Formula & Case & Theory & Remark & Result \\
\hline
conversion of Si(NH₂)₂(NHSiH₃)₂ and H₂O₂ to SiH₃(NH₂) and Si(NH₂)₂(OOH)(NHSiH₃) in an aqueous medium & 1 mol dm⁻³ in pure water, undissociated forms, no explicit solvent & LC-ωPBE-D3(BJ)/SMD//B3LYP-D4 & checked against only a few measurements & Gibbs energy of reaction at 25 °C -18.2 kJ/mol \\
aqueous reaction H15FSi10 (SMILES F[Si]12[SiH2][SiH]3[SiH2][SiH]([SiH2][SiH]([SiH2]3)[SiH2]1)[SiH2]2) + NH2OH → H18FNOSi10 (SMILES NO[Si]1(F)[SiH2][SiH]2[SiH2][SiH]([SiH3])[SiH2][SiH]([SiH2]2)[SiH2]1) & 1 mol dm⁻³ in pure water, undissociated forms, no explicit solvent & PBE0-D3(BJ)/SMD//B3LYP-D4 & checked against only a few measurements & Gibbs energy of reaction at 25 °C -31.6 kJ/mol \\
conversion of Si(CH₃)(NH₂)₂(NHSiH₃) and H₂O₂ to Si(CH₃)(NH₂)₂(OOH) and SiH₃(NH₂) in an aqueous medium & 1 mol dm⁻³ in pure water, undissociated forms, no explicit solvent & DLPNO-CCSD(T)/CBS//B3LYP-D4 plus ωB97M-V/SMD solvation & checked against only a few measurements & Gibbs energy of reaction at 25 °C -26.8 kJ/mol \\
conversion of HF and SiF₃(CF₃) to CHF₃ and SiF₄ in an aqueous medium & 1 mol dm⁻³ in pure water, undissociated forms, no explicit solvent & ωB97M-V/SMD//B3LYP-D4 & checked against only a few measurements; the continuum hydrates HF too weakly & Gibbs energy of reaction at 25 °C -180.6 kJ/mol; electronic energy of reaction -179.9 kJ/mol \\
conversion of HCl and Ge(OH)(OGeOH) to GeCl(OH) and Ge(OH)₂ in an aqueous medium & 1 mol dm⁻³ in pure water, undissociated forms, no explicit solvent & ωB97M-V/SMD//B3LYP-D4 & checked against only a few measurements & Gibbs energy of reaction at 25 °C -45.2 kJ/mol; electronic energy of reaction -43.6 kJ/mol \\
the aqueous reaction HCl + Zn(OH)(SeH)(H2O)2 → ZnCl(OH)(H2O)2 + SeH2 & undissociated molecules at 1 mol/L in pure water, no explicit solvent & LC-ωPBE-D3(BJ)/SMD//B3LYP-D4 & checked against only a few measurements & Gibbs energy of reaction at 25 °C -39.9 kJ/mol \\
conversion of H₂O₂ and Si(OH)₃(OBF₂) to BF₂(OOH) and Si(OH)₄ in an aqueous medium & 1 mol dm⁻³ in pure water, undissociated forms, no explicit solvent & LC-ωPBE-D3(BJ)/SMD//B3LYP-D4 & checked against only a few measurements & Gibbs energy of reaction at 25 °C 14.1 kJ/mol \\
conversion of Al(OH)₂(NHAlF(OH)(H₂O))(H₂O) into Al(OH)₂(NH₂)(H₂O) and AlF₂(OH)(H₂O) by reaction with HF in water & 1 mol dm⁻³ in pure water, undissociated forms, no explicit solvent & ωB97M-V/SMD//B3LYP-D4 & checked against only a few measurements; the continuum hydrates HF too weakly & Gibbs energy of reaction at 25 °C -88.9 kJ/mol; electronic energy of reaction -75.1 kJ/mol \\
conversion of HOCl and SiH(OH)(SiH₃)₂ to HCl and SiH(OH)(SiH₃)(OSiH₃) in an aqueous medium & 1 mol dm⁻³ in pure water, undissociated forms, no explicit solvent & ωB97M-V/SMD//B3LYP-D4 & checked against only a few measurements & Gibbs energy of reaction at 25 °C -442.6 kJ/mol; electronic energy of reaction -449.9 kJ/mol \\
transformation of Si(OH)₂(CH₃)(OSiH₃) plus H₃PO₄ into CH₄ plus Si(OH)₂(OSiH₃)(OP(O)(OH)₂) under aqueous conditions & 1 mol dm⁻³ in pure water, undissociated forms, no explicit solvent & DLPNO-CCSD(T)/CBS//B3LYP-D4 plus ωB97M-V/SMD solvation & checked against only a few measurements & Gibbs energy of reaction at 25 °C -93.2 kJ/mol \\
conversion of H₂O + Si(OH)₃(Ge(SiH₃)₃) to Si(OH)₄ + GeH(SiH₃)₃ in water & 1 mol dm⁻³ in pure water, undissociated forms, no explicit solvent & LC-ωPBE-D3(BJ)/SMD//B3LYP-D4 & checked against only a few measurements & Gibbs energy of reaction at 25 °C -87.8 kJ/mol \\
the aqueous reaction H2O2 + Cd(OH)(SeH)(H2O)2 → H2O + Cd(OH)(OSeH)(H2O)2 & undissociated molecules at 1 mol/L in pure water, no explicit solvent & r2SCAN-D4/SMD//B3LYP-D4 & checked against only a few measurements & Gibbs energy of reaction at 25 °C -123.6 kJ/mol \\